Simulation summary

Ag3MnF8 (space group #148) was studied in r²SCAN+U, where its mean Bader basin volume (Ag) equals 17.4 Å³, its mean Bader basin volume (Mn) equals 6.3 Å³ and its mean Bader basin volume (F) equals 12.9 Å³.
Hf4Zr3 (space group P63/m) was studied in r²SCAN, where its mean Bader basin volume (Hf) equals 23.9 Å³ and its mean Bader basin volume (Zr) equals 21.4 Å³.